Simulation summary

With rSCAN, we obtain for CsRbAu2 in P4/mmm (remark: doubtful: it includes the strain energy of another functional's geometry) an excess enthalpy over a mechanical mixture of Pm-3m CsAu and Pm-3m RbAu of 7.675 meV atom⁻¹.